We ran DFT (r2SCAN) on NiSi [Pnma] (MnP-type structure, axes b < a < c, in uniaxial strain normal to (001), lateral lattice held) (remark: the structure may change to another form before the highest stress; past the first instability in r2SCAN) and found that its E_strain at tensile strain ε = 30% is 416.4 meV/atom, its E_strain at tensile strain ε = 33% is 482.3 meV/atom, its E_strain at tensile strain ε = 34.5% is 514.8 meV/atom and its E_strain at tensile strain ε = 36% is 536.6 meV/atom.
We ran ωB97X-D3(BJ) on the protonolysis reaction HfCl2F2(g) + HF(g) → HfClF3(g) + HCl(g) and found that its reacting Hf-Cl bond length in reactant 1 is 2.33 Å, its Hf–Cl Mayer bond order in the first reactant (reacting bond) is 1.11, its Hirshfeld charge of Hf in the first reactant is 0.86 e, its r(H-F) for the reacting bond of reactant 2 is 0.93 Å and its BO_Mayer(H–F) of the reacting bond in reactant 2 is 0.97.
When S on O's site next to a vacancy of Zn in wurtzite ZnO [P63mc] (charge +1, spin 1/2, about C1 symmetry, nucleus: O with 4 Zn at 1.93 to 2.01 Å, 3.7 Å from the atom with the most spin) is calculated with r2SCAN on HSE06 geometries (remark: in a test radical the isotropic part was over 25% off the all-electron value), the isotropic ¹⁷O hyperfine constant A_iso is -8.32 MHz and the electron–nuclear dipolar coupling constant T for ¹⁷O (A∥ = A_iso + 2T) is -4.12 MHz.
We ran optB86b-vdW on r2SCAN geometries on Re migration by the interstitial mechanism in HfB2 [P6/mmm] (remark: not checked against measurements) and found that its activation energy for migration within the (001) plane is 2.91 eV, its activation energy for migration in three dimensions is 3.13 eV, its energy of the true interstitial relative to the lowest-energy configuration, in which it occupies a host site is 2.04 eV and its migration barrier for purely interstitial diffusion, without occupying a host lattice site is 0.90 eV.
We ran optB86b-vdW on a bilayer of BiTeBr (Te-Bi-Br from the bottom) in AbC BcA stacking (sites lettered from the bottom, anions in capitals) (remark: not checked against measurements) and found that its E_VBM − E_vac (top side) is -6.627 eV and its CBM energy referenced to the top-surface vacuum level is -5.615 eV.
When an O atom (bonded to 1 In, 1 Ga and 1 Zn at 1.82 to 2.12 Å) (the higher in coupling of 2 such) in amorphous 1:3:6 indium-gallium-zinc oxide (defect-free, melt-quenched sample 8) is calculated with HSE06 on r2SCAN geometries (remark: such values missed their lab check; a learned potential made the glass), the ¹⁷O NMR quadrupolar coupling parameter C_Q is 4.11 MHz.
We ran hybrid DFT (HSE06) on the (F_C–B_Si) defect complex in 4H-silicon carbide (4H polytype, charge +1, spin 1/2, on the hexagonal site of Si and the quasi-cubic site of C, about C1 symmetry, nucleus: Si with 1 F at 1.83 Å and 3 C at 1.83 to 1.85 Å, 3.47 Å from the atom with the most spin) (remark: this charge is never the stable one) and found that its atomic spin population (Voronoi partitioning) is 0.035 electrons, its N_s↑ − N_s↓ in the atom's PAW sphere is 0.001 electrons and its N_p↑ − N_p↓ in the atom's PAW sphere is 0.015 electrons.
When a near-interface O dangling bond bonded to two Al for a-Al2O3 on 1L-MoS2 (1.7 Å into the amorphous Al2O3 from interface 1, total charge 0, reaction: O-H + H′2 → O-H′ + HH′) is calculated with RPBE (remark: one path at one site in one model; an end point may not be fully relaxed; more than one step, with one saddle converged; not checked against measurements), the transition-state energy E_TS referenced to the isolated neutral passivated dangling bond and H2(g) is 1.49 eV.
We ran RPBE on r2SCAN geometries on Ti solute in Hf (hafnium) [#194] (remark: the same calculation in r2SCAN missed its lab check on differences between solutes) and found that its equilibrium activation energy for diffusion by the vacancy mechanism, relative to its most stable site is 3.16 eV.
We ran PBEsol ΔSCF on r2SCAN+rVV10 geometries on a surface N atom (bonded to 3 Si; 2.0 Å below the adsorbate-free surface's top heavy atom; one of 2 alike) beside intact adsorbed CO on bare (10-10)-oriented β-Si3N4 surface (adsorbed at a surface density of 0.76 × 10¹⁴ per cm²) (remark: its lab check passed, but had no case like this; a bond of the surface opens) and found that its N 1s binding energy (referenced to the vacuum level of the adsorbate-free surface, calibrated to one measured line) is 403.46 eV and its N 1s binding energy shift relative to the substrate peak is -0.20 eV.
When Au diffusion via vacancies in WC (tungsten carbide) [#187] (W-site species + V_W pair, chemical-potential range cut off by elemental precipitation or spontaneous vacancies, stability against other compounds not imposed) is calculated with optB86b-vdW on r2SCAN geometries (remark: the same calculation in r2SCAN missed its lab check; diffusion in real samples may be far faster), the E_a for diffusion, equilibrium c_v, W-rich is 9.50 eV and the E_a for diffusion, equilibrium c_v, C-rich is 9.01 eV.
When Nb on Zr's site next to Si on Zr's site in monoclinic ZrO2 [P21/c] (in its lowest form at each charge) is calculated with DD-r2SCAN (remark: not checked against measurements), the P_min (q = +1, E_F at VBM), lowest principal value of the elastic dipole tensor P_ij (P > 0 for expansion) is -22.5 eV, the elastic dipole P_mid (intermediate eigenvalue, positive for outward expansion of the crystal), charge +1, E_F = VBM is -4.4 eV and the elastic dipole tensor, max. principal value (q = +1, E_F at VBM, > 0 for expansion) is -1.0 eV.